Simulation summary

DFT-PBEsol gives Ga6PSb5 (space group Pmmm) a N(E) within ~0.4 eV of E_F of 0.485 states/eV per atom.

DFT-r2SCAN predicts that orthorhombic Mn5Co6Zn (space group Cmmm, no. 65) has a N(E) within ~0.4 eV of E_F of 0.830 states/eV per atom, a spin polarization near the Fermi level of 34.87 % and a largest on-site spin moment of 3.059 Bohr magnetons.

DFT-r2SCAN predicts that tetragonal Sn2CoNi9 (space group P4/mmm, no. 123) (remark: doubtful) has a N(E) within ~0.4 eV of E_F of 0.833 states/eV per atom.

DFT-PBEsol gives tetragonal YGe3 (space group I4/mmm, no. 139) a N(E) within ~0.4 eV of E_F of 0.418 states/eV per atom.

MS2 gives hexagonal TiAlB4 (space group P6/mmm, no. 191) a N(E) within ~0.4 eV of E_F of 0.203 states/eV per atom.

TM predicts that orthorhombic Mo2WCo5Ni4 (space group Pmm2, no. 25) has a N(E) within ~0.4 eV of E_F of 1.161 states/eV per atom.

DFT-PBEsol predicts that thiospinel NiCo2S4 (-2% biaxial strain in the (001) plane) has a N(E) within ~0.4 eV of E_F of 0.505 states/eV per atom, a strain energy E_s of 9.334 meV per atom and an average of the two in-plane principal stresses (tension taken as positive) of -5.356 GPa.

DFT-HSE06 predicts that orthorhombic MnFeCo20Pt2 (space group Amm2, no. 38) has a N(E) within ~0.4 eV of E_F of 0.335 states/eV per atom, a spin polarization near the Fermi level of -32.54 % and a largest on-site spin moment of 3.668 Bohr magnetons.

OFR2 gives monoclinic Ti6C5S (space group C2/m, no. 12) (at 9 GPa) a N(E) within ~0.4 eV of E_F of 0.292 states/eV per atom.

EV93 predicts that monoclinic Ta8Nb2Pd (space group C2/m, no. 12) (-0.8% uniaxial strain along [010]) has a N(E) within ~0.4 eV of E_F of 0.963 states/eV per atom.

DFT-PBEsol gives orthorhombic Cr2C (space group Fddd, no. 70) (-4.5% biaxial strain in the (001) plane) a N(E) within ~0.4 eV of E_F of 0.733 states/eV per atom, a strain energy E_s of 84.65 meV per atom and an average of the two in-plane principal stresses (tension taken as positive) of -36.58 GPa.

PBEsol+SOC predicts that Cr3FeCo4 (space group I4/mmm) (remark: doubtful) has a N(E) within ~0.4 eV of E_F of 1.150 states/eV per atom, a largest on-site spin moment of 1.671 Bohr magnetons and a magnitude of the largest atomic orbital magnetic moment of 0.038 Bohr magnetons.